At the DFT (r2SCAN) level, Ti2CrCo (space group P4/mmm, tetragonal) shows a N(EF) of 0.86 per eV per atom. At the DFT (r2SCAN) level, TmCo6Ge6 (space group P6/mmm, hexagonal) shows a N(EF) of 0.23 per eV per atom. According to DFT (r2SCAN), LaRhPdSnSb (space group P4/nmm, tetragonal) has a N(EF) of 0.49 per eV per atom. According to DFT (r2SCAN), Hf4PS5 (space group C2/m) has a N(EF) of 0.32 per eV per atom. At the DFT (r2SCAN) level, Ti4IrZn (space group C2/m, monoclinic) shows a N(EF) of 0.72 per eV per atom. At the DFT (r2SCAN) level, Li2Au2GaGe (space group P-6m2, hexagonal) shows a N(EF) of 0.24 per eV per atom. According to DFT (r2SCAN), HfTa2Ru (space group Immm, orthorhombic) has a N(EF) of 0.45 per eV per atom. At the DFT (r2SCAN) level, Ru2ZnAl3 (space group P4/mmm) shows a N(EF) of 0.24 per eV per atom. According to DFT (r2SCAN), CaYMg2 (space group Fm-3m, cubic) has a N(EF) of 0.77 per eV per atom. According to r²SCAN+rVV10, Ba2PtAu3Sb4 (space group P-4m2, tetragonal) has a N(EF) of 0.39 per eV per atom. At the DFT (r2SCAN) level, NiIr2Ga3 (space group P-3m1) shows a N(EF) of 0.25 per eV per atom. According to DFT (r2SCAN), BaIrGe2 (space group Cmcm, orthorhombic) has a N(EF) of 0.39 per eV per atom.